Simulation summary

formula, symmetry, system, method, remark, result
antiferroelectric lead zirconate, -, "thallium on the lead site (TlPb), Wyckoff site 4h, x = 0.19, y = 0.12, z = 0.5, growth conditions giving the lowest defect formation energy", r2SCAN with HSE06 band edges, -, energy of formation for net charge +1 with the electron chemical potential at the VBM -0.31 eV; energy of formation for net charge -1 with the electron chemical potential at the VBM 1.68 eV
rhombohedral samarium oxyfluoride, -, nitrogen on the oxygen site (NO), r2SCAN with HSE06 band edges, further charges may be stable, 300 K emission peak width (FWHM) for capture of a CBM electron by the 0 charge state 0.64 eV
zinc-blende aluminum nitride, -, "V(N) migration, ion charge: -3, path: the easiest", r2SCAN on a learned potential's paths, -, migration energy barrier 3.06 eV
SnBaS3, "Pnma, No. 62", "barium-on-tin antisite (BaSn), growth conditions giving the lowest defect formation energy", r2SCAN+rVV10 with HSE06 band edges, further charges may be stable, defect formation energy with EF halfway between the VBM and CBM 3.01 eV
Al16Rh7Zr6, "Fm-3m, No. 225", "(111)-oriented surface, terminated by 3 Zr, with 3 Al beneath", r2SCAN, -, work function φ 3.9 eV
Mo2Se3S, "P3m1, No. 156", nitrogen on the sulfur site (NS), r2SCAN+rVV10 with HSE06 band edges, -, unpaired-electron count n_unp at a net charge of 0 1; unpaired-electron count n_unp at a net charge of -1 0.00
BeAs2, "C2/c, No. 15", "missing beryllium atom (VBe), at (0.08, 0.19, 0.08), Wyckoff 8f, defect E_form minimized over allowed chemical potentials", r2SCAN with HSE06 band edges, further charges may be stable, energy of formation for net charge 0 with the electron chemical potential at the VBM 2.25 eV; energy of formation for net charge -1 with the electron chemical potential at the VBM 2.33 eV; energy of formation for net charge -2 with the electron chemical potential at the VBM 2.77 eV
VIn2F6, "P21/c, No. 14", -, r2SCAN, -, computed VBM–CBM gap 0.3 eV
diamond cubic Si, Fd-3m, S on Si's site next to interstitial Cl, HSE06, shallow levels aren't counted, maximum stable defect charge q 1 e; most negative stable charge state 0 e
alpha-quartz silica, -, vacancy–sulfur complex (VO–SO), HSE06, S_O–v_O(-2) has rearranged away from the named sites; the host may rearrange around S_O–v_O(-2), transition level ε(2-/1-) measured from the VBM 7.71 eV; transition level ε(2-/1-) measured down from the CBM 0.08 eV
WO9S2, "P21/c, No. 14", "(100)-oriented surface, O-terminated, with O beneath, from the bulk band edges", HSE06, -, electron affinity (EA) 4.9 eV
Al4Pt4Ba3, "Cmcm, No. 63", "(110)-oriented surface, Ba-terminated, with Pt beneath", r2SCAN, -, vertical relaxation of surface barium (negative towards the centre of the slab) -0.12 angstrom
C-type yttrium oxide, -, silicon–silicon complex (SiY–SiY), HSE06, -, "Eb (Fermi energy at mid-gap, positive if bound) 0.68 eV"
Sn3Zr5S, "P63/mcm, No. 193", "(10-10)-oriented surface, Sn-terminated, with Zr beneath", r2SCAN, -, surface formation energy 1.7 J m⁻²
AlB2-type manganese diboride, -, "(0001)-oriented surface, terminated by half a plane of Mn, with 2 B beneath", r2SCAN, -, directionally averaged tensile surface stress -0.4 N/m
Mg2Ir5GeB2, P4/mbm, "(100) surface, ending in Mg over Ir", r2SCAN, -, work function φ 4.6 eV
Heusler InAu2Sc, -, "(111)-oriented surface, In-terminated, with Au beneath and, on the other side, Au-terminated, with Sc beneath", r2SCAN, -, average surface formation energy 1.12 J m⁻²; mean direction-averaged surface stress (tensile positive) 1.6 N/m
chalcopyrite copper gallium sulfide, -, "native gallium interstitial (Ga(i)), growth conditions giving the lowest defect formation energy", r2SCAN with HSE06 band edges, -, defect formation energy with EF halfway between the VBM and CBM 3.33 eV
Ag5YSr2S6, "C2/m, No. 12", "missing sulfur atom (VS), Wyck. 4i, x/a = 0.16, y/b = 0, z/c = 0.11", r2SCAN with HSE06 band edges, -, ZPL position for electron capture by a center of charge +2 1.59 eV; lattice relaxation energy for electron capture by the +2 charge state 1.33 eV
half-Heusler PdYSb, -, "(111)-oriented surface, terminated by half a plane of Y, with Sb beneath, from the bulk band edges", HSE06, -, ionization potential 2.1 eV
FeMoV4, "P4/mmm, No. 123", "(100)-oriented surface, terminated by half a plane of V2Mo, with V2Fe beneath", r2SCAN, -, work function φ 3.5 eV
AlIrTiMg, "F-43m, No. 216", missing aluminum atom (VAl), HSE06, -, transition level ε(1-/0) measured from the VBM 0.01 eV; transition level ε(1-/0) measured down from the CBM 1.61 eV; transition level ε(2-/1-) measured from the VBM 0.04 eV; transition level ε(2-/1-) measured down from the CBM 1.58 eV; transition level ε(3-/2-) measured from the VBM 0.10 eV; transition level ε(3-/2-) measured down from the CBM 1.53 eV
AgGdSi, "P-62m, No. 189", "(10-10)-oriented surface, terminated by half a plane of AgGdSi, with Ag beneath", r2SCAN, -, atom-projected moment m of the Gd atoms closest to the surface 7.12 μ_B
Cu2Cd0.375Zn0.625GeS4, Pmn21, random alloy, HSE06, -, computed VBM–CBM gap 1.7 eV